First-principles data

P6_3mc GaN with a substitutional S_N concentration of 9.2×10²⁰ cm⁻³ (2.08% of N sites), neutral dopants in a periodic supercell, lattice constants fixed at the undoped r2SCAN values, 3m site symmetry / r2SCAN meta-GGA (remark: not checked against measurements) / average bond length around S 2.255 angstrom / shortest distance from S to an atom in its first coordination shell 2.251 angstrom / longest S nearest-neighbor bond length 2.267 angstrom / off-centre displacement of sulfur 0.02 angstrom / average first-nearest-neighbor (1NN) distance at the host site prior to substitution 1.948 angstrom
sulfur-doped SnO$_{2}$ (space group P42/mnm) with 2.08% of the oxygen substituted (1.1×10²¹ dopant atoms/cm³), periodic array of neutral dopants, at the undoped r2SCAN lattice, site symmetry m / r2SCAN meta-GGA (remark: not checked against measurements; another form is close in energy, and other methods may prefer it) / average bond length around S 2.327 angstrom / shortest distance from S to an atom in its first coordination shell 2.303 angstrom / longest S nearest-neighbor bond length 2.339 angstrom / off-centre displacement of sulfur 0.47 angstrom / average first-nearest-neighbor (1NN) distance at the host site prior to substitution 2.064 angstrom / mean linear eigenstrain of the cell 0.495 %
ZnO (P63mc) with S on 6.25% of the O sites (2.6×10²¹ cm⁻³), periodic array of neutral dopants, at the undoped r2SCAN lattice, site symmetry 3m / r2SCAN meta-GGA (remark: not checked against measurements) / average bond length around S 2.199 angstrom / shortest distance from S to an atom in its first coordination shell 2.188 angstrom / longest S nearest-neighbor bond length 2.232 angstrom / off-centre displacement of sulfur 0.08 angstrom / average first-nearest-neighbor (1NN) distance at the host site prior to substitution 1.973 angstrom